DFT results

Compound & Symmetry & Theory & ρ$_{calc}$ [g/cc] & Mean NN distance [Å] & Cell length a [Å] & Mean bond length between the Cd site and its 4 nearest neighbours [Å] & expt. \\
\hline
cadmium(II) selenide (CdSe) & I$\bar{4}$3m, No. 217 & r²SCAN & 4.307 & 2.572 & 8.389 & 2.676 & CdSe (hexagonal, P63mc): density 5.655 g/cm³ (single crystal, 298 K) \\